r2SCAN+rVV10 predicts that Ti(NMe2)4 adsorbed on bare monoclinic ZrO2(-111) (non-dissociative adsorption, θ = 0.75 nm⁻²) has a shortest bond from adsorbate N to surface Zr of 2.29 Å, a shortest bond from adsorbate Ti to surface O of 2.06 Å, a largest change in Ti-N bond length on adsorption of 0.295 Å, a largest change in C-N bond length on adsorption of 0.031 Å and a largest change in C-H bond length on adsorption of 0.014 Å.